Calculated properties

Compound, Case, Theory, Remark, "Segregation energy at the most stable site, relative to the most stable site in bulk Ir (negative = bound) [eV]"
O-doped Σ3 (112)[1-10] symmetric tilt grain boundary of fcc Ir, solute coverage of 1.38 nm⁻², PBEsol, the same calculation in r2SCAN missed its lab check, -0.87